First-principles data

crystal  symmetry  theory  incompressibility [GPa]  expt.
2H-niobium diselenide  -  DFT (r2SCAN)  33  bulk modulus = 41 GPa
ReAlGe  #107  DFT (r2SCAN)  207  -
BaMg₁₁Au  #12  DFT (r2SCAN)  39  -
MgFeCr₄O₈  #216  r2SCAN+U  190  -
InAsS  #62  DFT (LDA)  27  -
Ba₃Y₂Cu₂PtO₁₀  #12  r2SCAN+U  117  -
MoTeSe  #164  r2SCAN+rVV10  44  -
tetratin triphosphide (Sn₄P₃)  #166  r2SCAN+rVV10  60  -